r2SCAN predicts that V$_{6}$MnIn in No. 200 has a real permittivity ε′ at 633 nm of -8.6 and an imaginary part of the dielectric function at 633 nm of 27.
r²SCAN+rVV10 gives LaYGeCl$_{2}$ in No. 156 a cell volume per atom of 28 A^3/atom.
r2SCAN gives YCoSi$_{3}$ in No. 107 a color coordinate L* of 80, a colour parameter a* of 0.00, a CIELAB b* of 1 and a metric chroma C*$_{ab}$ of 1.
r²SCAN+rVV10 gives C$_{15}$H$_{12}$ClN$_{5}$O in No. 4 an energy offset between the first and second valence bands of 0.00 eV.
HSE06 predicts that BaTi$_{8}$O$_{16}$ in No. 2 has a calculated bandgap energy of 1.2 eV.
r²SCAN+rVV10 predicts that C$_{14}$H$_{14}$CdN$_{6}$O$_{3}$S$_{2}$ in No. 15 has a conduction-band effective mass normal to the (001) plane of 5.6 mₑ, an electron effective mass along [010] of 6.6 mₑ and an effective mass of electrons along the crystallographic a axis of 19 mₑ.
r2SCAN predicts that ZrCoP in No. 194 has an ω$_{p}$ of 4.21 eV, a square root of the mean-square Fermi velocity of 4.00 ×10⁵ m/s, a ρ$_{0λ}$ product of 11.9 ×10⁻¹⁶ Ω m², a smallest principal plasma frequency of 3.40 eV, a maximum plasma frequency of 4.56 eV and a ρλ product along the best axis of 10.7 ×10⁻¹⁶ Ω m².
r2SCAN predicts that V2MnRu in P4/mmm has an elastic constant C$_{11}$ of 267 GPa, an elastic constant C$_{12}$ of 62.5 GPa, an elastic constant C$_{13}$ of 75.9 GPa, an elastic constant C$_{33}$ of 233 GPa, an elastic constant C$_{44}$ of 105 GPa and an elastic constant C$_{66}$ of 97.1 GPa.
r²SCAN+rVV10 gives VO3H in P21/m an in-plane conduction-band effective mass of 2.1 mₑ, a conduction-band density-of-states effective mass of 5.1 mₑ, a CB effective density of states at 300 K of 2.8e+20 cm^-3, an E$_{CB2}$ − E$_{CB1}$ of 0.33 eV, an effective mass of holes of 8.8 mₑ and an in-plane hole effective mass of 6.3 mₑ.
r2SCAN gives LaAg(SO4)2 in P-3m1 a basal-plane hole effective mass of 11 mₑ and a hole effective mass along the c axis of 18 mₑ.
r2SCAN predicts that ScGa$_{2}$ in No. 74 has a λ at the reflectance dip of 670 nm and a dip reflectance of 48 %.
r²SCAN+rVV10 gives CsGd$_{2}$Ag$_{3}$Te$_{5}$ in No. 63 a pressure coefficient of the band gap dE_g/dP of -58.4 meV/GPa, a calculated volume deformation potential of the band gap a$_{V}$ of 2.20 eV, a calculated slope of the minimum direct gap vs. ln(V/V$_{0}$) of 2.20 eV, a volume scaling exponent of the magnetic moment of 0.00 and an inverse volume compressibility of 37.7 GPa.
r2SCAN gives Cu$_{2}$IrO$_{6}$ in No. 58 an unscreened Drude plasma energy of 1.87 eV, a lowest of the three principal unscreened plasma energies of 1.33 eV, a lowest plasmon excitation energy of 6.74 eV, a −ε$_{1}$/ε$_{2}$ at 633 nm of 0.25, a solar absorptance of an opaque sample of 45 % and a T$_{vis}$ of a 10 nm film of 30 %.
r²SCAN+rVV10 gives NaSn$_{2}$Sb$_{2}$ in No. 166 a band center ε_5p − E$_{F}$ of occupied Sb states of -2.07 eV.
r²SCAN+rVV10 predicts that Ba$_{4}$Pt$_{2}$Bi$_{5}$ in No. 10 has a Ba 5p PDOS per atom integrated over occupied states of 6.0, a band center ε_5p − E$_{F}$ of occupied Ba states of -13.74 eV, a Pt 5d PDOS per atom integrated over occupied states of 9.3, a band center ε_5d − E$_{F}$ of occupied Pt states of -2.75 eV, a Bi 6s PDOS per atom integrated over occupied states of 1.8 and a band center ε_6s − E$_{F}$ of occupied Bi states of -10.65 eV.
r²SCAN+rVV10 gives RbScSe$_{4}$ in No. 125 a basal-plane hole effective mass of 0.30 mₑ.